Simulation summary

monoclinic ZrO2 (P21/c), C on O's site next to N on O's site, charge 0, spin 1/2, on the O site with 4 Zr at a mean 2.21 Å and the O site with 3 Zr at a mean 2.09 Å, about C1 symmetry, nucleus: Zr with 6 O at 2.07 to 2.31 Å and 1 C at 2.41 Å, 3.69 Å from the atom with the most spin by HSE06 hybrid DFT (remark: this charge is never the stable one; the sign means little, as η is near 1) -> ⁹¹Zr quadrupole coupling constant C$_{Q}$ -34.7 MHz, η 0.92